With PET-OMat-S (machine-learned potential), we obtain for Pt2Ni3Al5 (P2/m) (+2.4% uniaxial strain along [001], other dimensions held) an energy relative to the unstrained cell of 5.427 meV/atom and a uniaxial stress, positive in tension of 5.352 GPa.
Calculations on CoZnAl<sub>2</sub> (Cmcm) with r²SCAN+rVV10 yield a density of states within about 0.2 eV of the Fermi level of 0.312 states/eV per atom, a spin polarisation near the Fermi level of 7.88 % and a largest spin moment on one atom of 0.546 μB.
With DFT-r2SCAN, we obtain for andalusite (Al<sub>2</sub>SiO<sub>5</sub>) (strained +3.6% in shear between [100] and [001]) a calculated band gap of 5.64 eV. As measured, unstrained Al2SiO5 (andalusite, Pnnm) has a band gap of 9.2 eV (300 K, normal-incidence specular reflectance).
Calculations on Al4SnSb2Se (I-42m) with DFT-PBEsol yield an elastic constant C13 of 39.22 GPa, an elastic constant C33 of 75.96 GPa, an elastic constant C44 of 34.12 GPa, a Poisson's ratio (Hill average) of 0.280, a longitudinal speed of sound in a polycrystal of 4.637 km/s and a transverse speed of sound in a polycrystal of 2.564 km/s.
With DFT-r2SCAN, we obtain for Ti<sub>3</sub>O (R32) (at a pressure of 4 GPa) a calculated band gap of 0.00 eV.
Calculations on Y2NbVO8 (I-4m2) (+0.5% biaxial strain in the (110) plane) with PET-OMAD-S (machine-learned potential) yield an energy relative to the unstrained cell of 0.370 meV/atom and a mean in-plane stress, positive in tension of 0.864 GPa.
Calculations on high-temperature hexagonal barium aluminate with MS2 yield a mean electron effective mass of 0.45 electron masses.
With DFT-PBEsol, we obtain for Ti2Co4CuRh (P4/mmm) (at 2.5 GPa) a change in volume of -1.081 %.